Computed values

shorted capacitor of monoclinic (P21/c) ZrO2 (001) between Ti-ended TiN(111) electrodes, 8 cation planes thick, clamped to the polar phase's lattice, twofold axis a along the polar phase's long axis, rock-salt TiN strained to fit the film, abrupt single-domain model
functional: r2SCAN+rVV10
remark: not checked against measurements
lower principal strain of the electrode to fit the film (positive if tensile): 1.7 %
higher principal strain of the electrode to fit the film (positive if tensile): 1.9 %

P4mm PbTiO3(001) ferroelectric capacitor with SrO-terminated SrVO3(001) top and bottom electrodes in short circuit, 17 cation-containing layers, TiO2 facing the electrodes, cubic SrVO3 perovskite strained into registry with the film, atomically abrupt, monodomain
functional: r2SCAN+rVV10
remark: not checked against measurements
lower principal strain of the electrode to fit the film (positive if tensile): 1.5 %
higher principal strain of the electrode to fit the film (positive if tensile): 1.5 %

orthorhombic (Pca2_1) Hf0.5Zr0.5O2(001) ferroelectric capacitor with Mo(110) electrodes at zero bias, 8-cation-plane ordered alloy film, ε_biaxial = +2%, Mo (bcc) strained to match, abrupt contacts, single-domain state, P vs. cubic fluorite
functional: r2SCAN+rVV10
remark: not checked against measurements
lower principal strain of the electrode to fit the film (positive if tensile): 2.7 %
higher principal strain of the electrode to fit the film (positive if tensile): 4.6 %

(001)-oriented polar orthorhombic HfO2 (space group Pca2_1) between short-circuited oxygen-terminated IrO2(100) electrodes, 8 cation planes thick, rutile IrO2 strained to fit the film, abrupt single-domain model, polarization counted from cubic fluorite
functional: r2SCAN+rVV10
remark: not checked against measurements
lower principal strain of the electrode to fit the film (positive if tensile): -5.1 %
higher principal strain of the electrode to fit the film (positive if tensile): -3.4 %

a shorted capacitor of polar (Pca21) ZrO2 (001) between N-ended TaN(111) electrodes, 8 cation planes thick, rock-salt TaN strained to fit the film, abrupt single-domain model, polarization counted from cubic fluorite
functional: r2SCAN+rVV10
remark: not checked against measurements
lower principal strain of the electrode to fit the film (positive if tensile): -2.2 %
higher principal strain of the electrode to fit the film (positive if tensile): -1.9 %

(001)-oriented polar orthorhombic ZrO2 (space group Pca2_1) between short-circuited nitrogen-terminated VN(111) electrodes, 8 cation layers thick, VN (NaCl structure) strained to the film's in-plane lattice, single-domain state, abrupt interfaces, polarization zero at cubic fluorite
functional: r2SCAN+rVV10
remark: not checked against measurements
lower principal strain of the electrode to fit the film (positive if tensile): 4.8 %
higher principal strain of the electrode to fit the film (positive if tensile): 5.0 %

polar o-phase (Pca21) Hf0.5Zr0.5O2 (111) layer between two grounded Ir (111) contacts, 8 cation layers, ordered cation arrangement, fcc iridium pseudomorphic to the film, single ferroelectric domain, abrupt junctions, P relative to centrosymmetric cubic fluorite
functional: r2SCAN+rVV10
remark: not checked against measurements
lower principal strain of the electrode to fit the film (positive if tensile): -0.8 %
higher principal strain of the electrode to fit the film (positive if tensile): 1.8 %

a shorted capacitor of tetragonal (P4mm) KNbO3 (001) between Co-ended CoAl(001) electrodes, 17 cation planes thick, ending in NbO2, CsCl-type CoAl strained to fit the film, abrupt single-domain model
functional: r2SCAN+rVV10
remark: not checked against measurements
lower principal strain of the electrode to fit the film (positive if tensile): -0.3 %
higher principal strain of the electrode to fit the film (positive if tensile): -0.3 %

a shorted capacitor of polar (Pca21) Hf0.5Zr0.5O2 (001) between RuAl(110) electrodes, 4 cation planes thick, ordered alloy, CsCl-type RuAl strained to fit the film, abrupt single-domain model, polarization counted from cubic fluorite
functional: r2SCAN+rVV10
remark: not checked against measurements
lower principal strain of the electrode to fit the film (positive if tensile): 1.6 %
higher principal strain of the electrode to fit the film (positive if tensile): 3.4 %

short-circuited Pd/BaTiO3/Pd heterostructure (tetragonal P4mm film, all layers (001)-oriented), 17 cation planes thick, ending in TiO2, fcc Pd strained to fit the film, abrupt single-domain model
functional: r2SCAN+rVV10
remark: not checked against measurements
lower principal strain of the electrode to fit the film (positive if tensile): 1.7 %
higher principal strain of the electrode to fit the film (positive if tensile): 1.7 %

a shorted capacitor of wurtzite Al0.67Sc0.33N (0001) between Al(111) electrodes, 16 cation planes thick, ordered alloy with zigzag chains of the rarer cation, fcc Al strained to fit the film, abrupt single-domain model
functional: r2SCAN+rVV10
remark: not checked against measurements
lower principal strain of the electrode to fit the film (positive if tensile): 0.0 %
higher principal strain of the electrode to fit the film (positive if tensile): 0.5 %

a shorted capacitor of tetragonal (P4mm) BaTiO3 (001) between SrO-ended SrIrO3(001) electrodes, 17 cation planes thick, ending in TiO2, cubic perovskite SrIrO3 strained to fit the film, abrupt single-domain model
functional: r2SCAN+rVV10
remark: not checked against measurements
lower principal strain of the electrode to fit the film (positive if tensile): 0.1 %
higher principal strain of the electrode to fit the film (positive if tensile): 0.1 %

a shorted capacitor of polar (Pca21) Hf0.5Zr0.5O2 (001) between Ru(0001) electrodes, 8 cation planes thick, ordered alloy, hcp Ru strained to fit the film, abrupt single-domain model, polarization counted from cubic fluorite
functional: r2SCAN+rVV10
remark: not checked against measurements
lower principal strain of the electrode to fit the film (positive if tensile): -5.9 %
higher principal strain of the electrode to fit the film (positive if tensile): 2.7 %

short-circuited CoSi2(001)/HfO2(001)/CoSi2(001) capacitor with a ferroelectric Pca2_1 film and Co-terminated electrodes, single-domain film of 8 cation layers, abrupt interfaces, fluorite CoSi2 coherently strained to the film, cubic fluorite as the polarization reference
functional: r2SCAN+rVV10
remark: not checked against measurements
lower principal strain of the electrode to fit the film (positive if tensile): -5.6 %
higher principal strain of the electrode to fit the film (positive if tensile): -1.6 %

wurtzite Al0.67Sc0.33N(0001) thin-film capacitor with its top and bottom Pt(111) electrodes shorted together, 16 cation layers, ordered zigzag chains of the minority cation, mismatch taken up by straining the fcc Pt, abrupt interfaces, no domain walls
functional: r2SCAN+rVV10
remark: not checked against measurements
lower principal strain of the electrode to fit the film (positive if tensile): 1.3 %
higher principal strain of the electrode to fit the film (positive if tensile): 1.8 %

(0001)-oriented WZ AlN between two shorted SrIrO3(001) electrodes terminated by SrO planes, monodomain film of 8 cation layers, SrIrO3 in the cubic perovskite structure strained to match it, abrupt interfaces
functional: r2SCAN+rVV10
remark: not checked against measurements
lower principal strain of the electrode to fit the film (positive if tensile): -4.1 %
higher principal strain of the electrode to fit the film (positive if tensile): -0.3 %

MFM capacitor of tetragonal (P4mm) PbTiO3 (001) with its Rh-terminated RhAl(001) top and bottom electrodes shorted, 17 cation layers, TiO2-terminated, CsCl-type RhAl strained to match the film, abrupt interfaces, single domain
functional: r2SCAN+rVV10
remark: not checked against measurements
lower principal strain of the electrode to fit the film (positive if tensile): -7.8 %
higher principal strain of the electrode to fit the film (positive if tensile): -7.8 %